First-principles data

| compound | space group | system | theory | remark | result |
|---|---|---|---|---|---|
| CrHfN2 | P4/mmm | - | PBEsol | - | average DOS within approximately ±0.2 eV of the Fermi level 0.333 states/eV per atom; Fermi-surface average of vF 6.092 10⁵ m/s; spin polarisation of the electronic states near the Fermi level 11.01 %; maximum local spin moment 2.630 μB |
| CoNiSi2 | Pmm2 | - | WC | - | average DOS within approximately ±0.2 eV of the Fermi level 0.385 states/eV per atom; Fermi-surface average of vF 3.803 10⁵ m/s; spin polarisation of the electronic states near the Fermi level -22.88 %; maximum local spin moment 0.293 μB |
| CSi3 | P3m1 | - | PBE | - | average DOS within approximately ±0.2 eV of the Fermi level 0.213 states/eV per atom; Fermi-surface average of vF 5.147 10⁵ m/s |
| In2CuSn | C2/m | at a pressure of 0.5 GPa | PBEsol | - | average DOS within approximately ±0.2 eV of the Fermi level 0.388 states/eV per atom; Fermi-surface average of vF 11.13 10⁵ m/s |
| Sn6Ge3Si | R3m | (0001) plane strained biaxially by +1.6%, remaining dimensions unchanged | PBE+SOC | - | average DOS within approximately ±0.2 eV of the Fermi level 0.125 states/eV per atom |
| PbSi3C2Ge2 | Cmm2 | -1% uniaxial strain along [001] | PBE | - | average DOS within approximately ±0.2 eV of the Fermi level 0.320 states/eV per atom; energy relative to the unstrained structure 0.535 meV per atom; uniaxial stress (tension positive) -0.847 GPa |
| Ag2CoGeO4 | P-3m1 | - | PBE+D2 | - | average DOS within approximately ±0.2 eV of the Fermi level 0.317 states/eV per atom |
| HfNb | R-3m | - | PBE | - | average DOS within approximately ±0.2 eV of the Fermi level 1.464 states/eV per atom; Fermi-surface average of vF 4.769 10⁵ m/s |
| Hf2SeTe3 | P3m1 | - | LDA | - | average DOS within approximately ±0.2 eV of the Fermi level 0.265 states/eV per atom |
| Ag6CTe | P-6m2 | - | PBEsol | - | average DOS within approximately ±0.2 eV of the Fermi level 0.270 states/eV per atom |
| WCoNi2 | F-43m | on the lattice of FeCoNi2 | PBE | - | average DOS within approximately ±0.2 eV of the Fermi level 1.026 states/eV per atom; Fermi-surface average of vF 2.144 10⁵ m/s; maximum local spin moment 0.000 μB |
| zinc metatitanate | Pm-3m | at a pressure of 3 GPa | WC | doubtful | average DOS within approximately ±0.2 eV of the Fermi level 0.120 states/eV per atom |
| HfWMo2N4 | P2/m | at a pressure of 2 GPa | revPBE | - | average DOS within approximately ±0.2 eV of the Fermi level 0.455 states/eV per atom |
| In6Sn | C2/m | (001) plane strained biaxially by -1.5% | SCAN | doubtful: the k-mesh, or the interpolation on it, may be too coarse | average DOS within approximately ±0.2 eV of the Fermi level 0.423 states/eV per atom |
| molybdenum mononitride | P63/mmc | (0001) plane strained biaxially by +0.8% | PBE | - | average DOS within approximately ±0.2 eV of the Fermi level 0.404 states/eV per atom; energy relative to the unstrained structure 2.534 meV per atom; average in-plane normal stress (+ tensile, − compressive) 5.312 GPa |
| CaSc2NbO6 | R32 | at a pressure of 9 GPa | PBE | - | average DOS within approximately ±0.2 eV of the Fermi level 0.447 states/eV per atom |